Simulation summary

| Formula | Space group | System | Functional | Remark | E − E(P3m1 order, 17% unlike pairs) [meV atom⁻¹] |
|---|---|---|---|---|---|
| magnesium zinc oxide MgZnO<sub>2</sub> | R3m, #160 | - | WC | doubtful: it includes the strain energy of another functional's geometry | -7.645 |
| indium aluminum phosphide InAlP<sub>2</sub> | P3m1, #156 | ordered, space group P3m1, 33% unlike pairs | MS2 | - | -1.766 |
| gallium aluminum nitride GaAl<sub>2</sub>N<sub>3</sub> | P3m1, #156 | ordered, space group P3m1, 33% unlike pairs | PW91 | - | -0.081 |
| gallium aluminum arsenide Ga<sub>2</sub>AlAs<sub>3</sub> | P3m1, #156 | ordered, space group P3m1, 33% unlike pairs | r2SCAN+D3(BJ) | doubtful: it includes the strain energy of another functional's geometry | 0.794 |
| CuPt-ordered In2PAs | R3m | - | PBEsol | - | 0.385 |